We ran DD-r2SCAN on Y on Si's site in zinc-blende SiGe in F-43m (an ordered alloy, net spin 1 μB at charge 0 and 0 μB at charge -1) and found that its mass-weighted displacement ΔQ between the charge states (0/-1) is 4.66 amu^½ Å and its largest displacement of an atom between the charge states (0/-1) is 0.39 Å.

When S on Si's site in 4H-SiC in P63mc (on the quasi-cubic site of Si, net spin 0 μB at charge 0 and 1 μB at charge -1, in a metastable form at charge 0) is calculated with r2SCAN, the mass-weighted displacement ΔQ between the charge states (0/-1) is 0.85 amu^½ Å and the largest displacement of an atom between the charge states (0/-1) is 0.12 Å.

When interstitial Ta in diamond cubic Si in Fd-3m (net spin 3 μB at charge +2 and 2 μB at charge +1) is calculated with HSE06 (remark: the spin is unsure), the mass-weighted displacement ΔQ between the charge states (+2/+1) is 0.93 amu^½ Å and the largest displacement of an atom between the charge states (+2/+1) is 0.05 Å.

We ran HSE06 on substitutional selenium on the oxygen site in IGZO (InGaZnO$_{4}$) in P2/m, #10 (with an ordered cation distribution, O site with local environment 1 Ga + 3 In, mean neighbour distance 2.15 Å, net spin moment 1 μB when the charge is +3 and 0 μB when it is +2, in a metastable geometry when it is +2) (remark: it has rearranged away from the named sites; one charge is never the lowest (negative U); an unsure charge correction) and found that its mass-weighted displacement ΔQ between the charge states (+3/+2) is 8.81 amu^½ Å and its largest displacement of an atom between the charge states (+3/+2) is 0.79 Å.

We ran HISS on a vacant oxygen site next to a hydrogen interstitial defect in β-gallium oxide (O sublattice position coordinated by 4 Ga atoms, mean separation 2.01 Å, total spin magnetization 0 μB (charge state +3), 1 μB (charge state +2), metastable state of the +2 defect) (remark: one charge is never the lowest (negative U); the pair isn't bound at some charges) and found that its mass-weighted displacement ΔQ between the charge states (+3/+2) is 3.64 amu^½ Å and its largest displacement of an atom between the charge states (+3/+2) is 0.44 Å.

We ran r2SCAN on Sn on Al's site in wurtzite AlN in P63mc (net spin 1 μB at charge 0 and 0 μB at charge -1) (remark: one charge is never the lowest (negative U)) and found that its mass-weighted displacement ΔQ between the charge states (0/-1) is 3.47 amu^½ Å and its largest displacement of an atom between the charge states (0/-1) is 0.59 Å.

When N on Si's site in β-Si3N4 in P63/m (net spin 0 μB at charge +1 and 1 μB at charge 0) is calculated with DD-r2SCAN, the mass-weighted displacement ΔQ between the charge states (+1/0) is 3.26 amu^½ Å and the largest displacement of an atom between the charge states (+1/0) is 0.43 Å.

We ran HSE06 on H interstitial near the amorphous ZrO$_{2}$/amorphous Al$_{2}$O$_{3}$ interface (d = 1.7 Å from interface 1 into a-Al$_{2}$O$_{3}$, bonding: 1 O (q = +1), 1 Al (q = -1)) (remark: one site in one model; this method missed its lab check; includes rebonding) and found that its mass-weighted displacement ΔQ between the charge states (+1/-1) is 13.9 amu^½ Å.

We ran HISS on substitutional selenium on the oxygen site in low quartz (silica) (μ$_{tot}$(q = -1) = 1 μB, μ$_{tot}$(q = -2) = 0 μB, q = -2 in a metastable atomic configuration) (remark: one charge is never the lowest (negative U); it has rearranged away from the named sites) and found that its mass-weighted displacement ΔQ between the charge states (-1/-2) is 17.88 amu^½ Å and its largest displacement of an atom between the charge states (-1/-2) is 1.24 Å.

We ran r2SCAN on substitutional silver on the hafnium site in monoclinic hafnium oxide (total spin moment of 1 μB in the 0 charge state and 0 μB in the -1 charge state) (remark: one charge is never the lowest (negative U)) and found that its mass-weighted displacement ΔQ between the charge states (0/-1) is 3.07 amu^½ Å and its largest displacement of an atom between the charge states (0/-1) is 0.20 Å.

We ran DD-r2SCAN on substitutional bromine on the oxygen site in α-alumina in R$\bar{3}$c, #167 (total spin moment of 1 μB in the 0 charge state and 0 μB in the -1 charge state) (remark: one charge is never the lowest (negative U)) and found that its mass-weighted displacement ΔQ between the charge states (0/-1) is 2.09 amu^½ Å and its largest displacement of an atom between the charge states (0/-1) is 0.22 Å.

When substitutional fluorine on the nitrogen site next to a vacant gallium site in wurtzite gallium nitride in P6$_{3}$mc, #186 (total spin moment of 2 μB in the +1 charge state and 1 μB in the 0 charge state) is calculated with r2SCAN (remark: the spin is unsure), the mass-weighted displacement ΔQ between the charge states (+1/0) is 1.38 amu^½ Å and the largest displacement of an atom between the charge states (+1/0) is 0.07 Å.